Simulation summary

With r²SCAN+D3(BJ), we obtain for V_Zr^{0} (site 3 of 3) in S4 Te2 Zr3 (space group P3m1) (36-atom cell) (remark: doubtful: the cell, or its vacuum, may be too small for this result) a mean outward NN displacement Δr around the defect of -0.048 Å and a maximum displacement of a host atom from its unrelaxed position of 0.413 Å. Calculations on Al3 Ga1 Mg2 O8 (space group R-3m) with HSE06 yield a volume of 9.7 Å3/atom. With HSE06, we obtain for V_Rh^{0} in Ir1 Rh1 (space group Pmmn) (32-atom cell) a DOS within ~0.4 eV of E_F of 0.799 states/eV per atom. With HSE06, we obtain for B4 C4 Ca1 Sr1 (space group I422) a theoretical bandgap of 0.96 eV. Calculations on As_Si in Ga2 La1 Si2 (space group P-3m1) (1 in 18) with PBEsol yield a DOS within ~0.4 eV of E_F of 0.396 states/eV per atom. With HSE06, we obtain for F1 H1 K2 (space group R-3m) a lattice constant a of 3.887 Å, a c of 19.09 Å, a D_calc of 1.959 g/cm³, a mean NN distance of 2.732 Å and a shortest nearest-neighbor distance of 2.712 Å. With PBEsol+DMFT, we obtain for As_Al in nickel aluminum oxide (space group Fd-3m) (6.25% As) a maximum dynamically screened moment of a d shell in the paramagnetic state of 1.922 Bohr magnetons and a largest instantaneous d-shell moment m_inst of 1.945 Bohr magnetons. Calculations on In1 Sc1 Te2 (space group R-3m) with HSE06 (remark: doubtful: it includes the strain energy of another functional's geometry) yield a formation energy from the elements of -0.99 eV per atom. With r²SCAN+rVV10, we obtain for a (100) slab of Cu1 H2 Ti2 (space group I4/mmm) (6.2 Å film) a work function of 4.04 eV. Calculations on a (100) slab of Ag1 Br4 Cl1 Pb2 (space group C2/m) (5.9 Å film) with r²SCAN yield a surface energy of 0.28 J m⁻². Calculations on Ti_Pt in L12 Fe3Pt (1 in 8) with r²SCAN (remark: doubtful) yield a ΔE_sub of 1.09 eV. With PBEsol, we obtain for Zn_Hg^{0} (site 2 of 3) in Cd1 Hg3 Te7 Zn3 (space group R3m) (42-atom cell) a theoretical electronic gap between occupied and empty levels of 0.047 eV. Calculations on a (010) slab of N6 Sr1 (space group Fddd) (11.5 Å film) with LDA (remark: doubtful: it includes the strain energy of another functional's geometry) yield a surface energy of 0.40 J m⁻². With HSE12, we obtain for a (010) slab of Ba2 O5 Y2 (space group C2/m) (6.4 Å film) a theoretical direct band gap of 3.511 eV. Calculations on Al1 Cr1 Fe1 Hf1 (space group F-43m) with r²SCAN yield a frequency of the lowest Γ-point optical mode (negative values denote imaginary frequencies) of 216.7 cm^-1. With HSE06, we obtain for the (001) surface of TiCo (space group Cmcm) (7.9 Å film) a theoretical bandgap of 0.00 eV. When bulk TiCo (Pm-3m) is measured, the band gap is 0 eV (a metal, no gap). Calculations on a (100) slab of Cu1 Ir1 (space group C2/m) (4.3 Å film) with PBEsol yield a surface energy of 2.09 J m⁻². With r²SCAN, we obtain for Hg1 Se4 Sn1 Tl2 (space group I-42m) a lattice constant a of 8.148 Å and a c of 6.988 Å. When it is measured, a = 8.041, c = 6.885 Å (tetragonal). Calculations on Li_Mg in Au1 Ca4 Mg1 (space group F-43m) (1 in 4) with PBEsol yield a DOS within ~0.4 eV of E_F of 0.935 states/eV per atom. Calculations on Ag3 Pt1 Sr12 (space group R-3) with MACE-MPA-0 (machine-learned potential) yield a formation energy from the elements of -0.23 eV per atom. With WC, we obtain for Nb substituting for Sc in NiAs-type ScTe (space group P63/mmc) (1 in 24) (remark: doubtful: it includes the strain energy of another functional's geometry) a ΔE_sub of 2.42 eV. With r²SCAN, we obtain for Si_i^{0} in Rh4 Si3 Sr1 (space group P4/mmm) (32-atom cell) a maximum displacement of a host atom from its unrelaxed position of 0.133 Å. With AM05, we obtain for Ni_Rh^{0} (site 2 of 3) in Al6 Ni1 Rh3 (space group P3m1) (30-atom cell, from the pure elements) (remark: doubtful: it includes the strain energy of another functional's geometry) an E_f of 0.50 eV. With HSE06, we obtain for O substituting for N in Ba2IrGaN (space group P4/mmm) (12.5% O) (remark: doubtful: the cells may differ in a second way, such as a distortion that only some of them made, so their differences needn't come from the stated change) a DOS within ~0.4 eV of E_F of 0.461 states/eV per atom.